DFT-HSE06 predicts that sodium trichloride (space group No. 166) (-0.5% uniaxial strain along [1-100]) has a conduction-band effective mass of 0.73 m_e.
r²SCAN+D3(BJ) predicts that C3HClTe3 (space group No. 14) (at 4 GPa) has a conduction-band effective mass of 0.68 m_e.
TASK gives C8H10N2 (space group No. 14) (remark: doubtful) a conduction-band effective mass of 1.85 m_e.
DFT-HSE06 gives Zn2LaBiO6 (space group R-3) (+1.8% shear strain between [11-20] and [1-100]) a conduction-band effective mass of 0.45 m_e.